Q: What does r2SCANh give for monoclinic Ta₇V₇MoPoO₄₀ (Cm, No. 8)?
A: The density is 4.59 g/cm³ and the energy above competing phases is 12 meV/atom.

Q: What does r²SCAN give for tetragonal Zr₅RuN₃ (zirconium ruthenium nitride) (P4/mmm, No. 123)?
A: The density is 7.65 g/cm³, the energy above competing phases is 41 meV/atom, the cohesive energy is 6.90 eV/atom and the states at Fermi level is 0.42 per eV per atom.